DFT results

Crystal & Symmetry & System & Theory & Remark & Ionization potential [eV] \\
\hline
Al2CTe & R3m & (11-20) surface, 5.4 Å film & DFT-HSE06 & doubtful: the step to a band edge, which was taken from another method's bands, may not hold here & 4.79 \\
alpha-quartz GeO$_{2}$ & P3$_{2}$21 & (0001) slab, 5.8 Å slab & HSE06@PBE & - & 9.60 \\